With HSE06 ΔSCF on r2SCAN geometries, we obtain for a Zn atom (with a share of the trapped electrons; neighbours O at 1.89, 1.97 and 2.18 Å; nearest metal Zn at 2.40 Å; 2.2 Å from the defect) at an O vacancy holding one H (charge -1; as H on metal; the missing O was bonded to 1 Ga and 3 Zn; nearest metals Zn at 1.6 Å, Zn at 2.2 Å, Zn at 2.2 Å, Ga at 2.3 Å and Zn at 3.3 Å) in amorphous GaZnO_x (Ga/Zn = 1/5) (remark: not checked against measurements; a learned potential made the glass; it may ionize in a larger cell; metals trap two of the electrons, and in HSE06 such forms are almost never as stable as charge +1; without the cell's charged background, about 0.2 eV higher per unit of positive charge) a Zn 2p chemical shift in binding energy, referenced to the average of all Zn sites in the defect-free film of -0.37 eV. Calculations on a Zn atom (with a share of the trapped electrons; neighbours O at 1.96 and 2.06 Å; H at 2.23 Å; nearest metal Ga at 2.41 Å; 1.56 Å from the defect) at an O vacancy holding one H (charge -1; as H on metal; the missing O was bonded to 2 Ga and 1 Zn; nearest metals Zn at 1.6 Å, Ga at 1.7 Å, Ga at 1.9 Å, Ga at 3.2 Å and Ga at 3.2 Å) in a-InGaZnO (In:Ga:Zn = 1:4:1) with r2SCAN ΔSCF (remark: not checked against measurements; a learned potential made the glass; metals trap two of the electrons, and in HSE06 such forms are almost never as stable as charge +1; without the cell's charged background, about 0.2 eV higher per unit of positive charge) yield a Zn 2p chemical shift in binding energy, referenced to the average of all Zn sites in the defect-free film of 0.40 eV. With r2SCAN ΔSCF, we obtain for a Zn atom (neighbours O at 1.92, 1.94, 1.96 and 2.10 Å; nearest metal Zn at 3.05 Å; 1.87 Å from the defect) at an O vacancy (charge +2; the missing O was bonded to 1 In, 1 Ga and 2 Zn; nearest metals Zn at 1.9 Å, Zn at 2.2 Å, Ga at 2.4 Å, In at 2.6 Å and Zn at 3.1 Å) in a-InGaZnO (In:Ga:Zn = 5:1:6) (remark: not checked against measurements; a learned potential made the glass; without the cell's charged background, about 0.2 eV higher per unit of positive charge) a Zn 2p chemical shift in binding energy, referenced to the average of all Zn sites in the defect-free film of 0.35 eV. Calculations on a Zn atom (neighbours O at 1.84, 1.86 and 2.05 Å; nearest metal Zn at 2.67 Å; 2.53 Å from the defect) at an O vacancy (charge +2; the missing O was bonded to 2 Ga and 1 Zn; nearest metals Ga at 2.0 Å, Ga at 2.1 Å, Zn at 2.5 Å, Ga at 3.3 Å and Ga at 3.4 Å) in amorphous GaZnO_x (Ga/Zn = 1/1) with HSE06 ΔSCF on r2SCAN geometries (remark: not checked against measurements; a learned potential made the glass; without the cell's charged background, about 0.2 eV higher per unit of positive charge) yield a Zn 2p chemical shift in binding energy, referenced to the average of all Zn sites in the defect-free film of 1.01 eV. Calculations on a Zn atom (with a share of the trapped electrons; neighbours O at 1.90, 1.94 and 1.99 Å; nearest metal In at 2.54 Å; 2.31 Å from the defect) at interstitial H (charge -1; as a hydroxyl; nearest metals Zn at 2.3 Å, Zn at 2.5 Å, In at 2.6 Å, In at 2.6 Å and In at 2.8 Å) in amorphous InZnO_x (In/Zn = 1/2) with LAK ΔSCF on r2SCAN geometries (remark: not checked against measurements; a learned potential made the glass; it may ionize in a larger cell; metals trap two of the electrons, and in HSE06 such forms are almost never as stable as charge +1; includes a lasting rearrangement of the glass; without the cell's charged background, about 0.2 eV higher per unit of positive charge) yield a Zn 2p chemical shift in binding energy, referenced to the average of all Zn sites in the defect-free film of -0.57 eV. Calculations on a Zn atom (neighbours O at 1.96, 2.03, 2.09, 2.19 and 2.42 Å; nearest metal Zn at 2.79 Å) in amorphous GaZnO_x (Ga/Zn = 1/2) (undefected host, quenched structure no. 7) with LAK ΔSCF on r2SCAN geometries (remark: not checked against measurements; a learned potential made the glass) yield a Zn 2p chemical shift in binding energy, referenced to the average of all Zn sites in the defect-free film of 0.32 eV. With LAK ΔSCF on r2SCAN geometries, we obtain for a Zn atom (with a share of the trapped electrons; neighbours O at 1.93 and 2.05 Å; nearest metal Zn at 2.37 Å; 1.65 Å from the defect) at an O vacancy with one H 3.2 Å away (charge -1; as H on metal; the missing O was bonded to 4 Zn; the metals nearest to the vacant site are Zn at 1.5 Å, Zn at 1.6 Å, Zn at 2.0 Å, Zn at 2.7 Å and Zn at 3.2 Å) in amorphous In-Zn oxide (In:Zn = 1:3) (remark: not checked against measurements; a learned potential made the glass; it may ionize in a larger cell; metals trap two of the electrons, and in HSE06 such forms are almost never as stable as charge +1; without the cell's charged background, about 0.2 eV higher per unit of positive charge) a Zn 2p chemical shift in binding energy, referenced to the average of all Zn sites in the defect-free film of 0.24 eV. With HSE06 ΔSCF on r2SCAN geometries, we obtain for a Zn atom (neighbours O at 1.83, 1.86 and 1.90 Å; nearest metal Ga at 3.10 Å; 2.39 Å from the defect) at an O vacancy (charge +2; the missing O was bonded to 1 In, 1 Ga and 1 Zn; nearest metals Zn at 2.4 Å, Ga at 2.8 Å, In at 2.9 Å, Ga at 3.1 Å and Ga at 3.2 Å) in a-InGaZnO (In:Ga:Zn = 1:2:1) (remark: not checked against measurements; a learned potential made the glass; without the cell's charged background, about 0.2 eV higher per unit of positive charge) a Zn 2p chemical shift in binding energy, referenced to the average of all Zn sites in the defect-free film of 0.92 eV.